HSE06 on r2SCAN geometries predicts that a Zn atom (bonded to 4 O; 3.04 Å from the defect) at an O vacancy holding one H (charge -1; as H on metal; the missing O was bonded to 2 In and 1 Ga; nearest metals Ga at 2.0 Å, In at 2.6 Å, In at 2.9 Å, Ga at 2.9 Å and Zn at 3.3 Å) in amorphous InGaZnO4 of low density (5.53 g/cm³) (remark: such values missed their lab check; a learned potential made the glass; metals trap two of the electrons, and in HSE06 such forms are almost never as stable as charge +1) has a ⁶⁷Zn NQCC (C_Q) of 21.8 MHz.